First-principles data

- beta-Si3N4, point defect Ta_Si, defect charge +1, conc. 1E20 cm-3, w/o free-carrier scattering, directional avg.: PBEsol (partly with r²SCAN force constants) + T-matrix and Boltzmann transport (remark: the same calculation in r2SCAN missed its lab check on dopants that give free carriers; the defect's scattering is probably a little low; this method makes the pure crystal's conductivity far too high) thermal resistivity increment ΔW (300 K) 14 m K/kW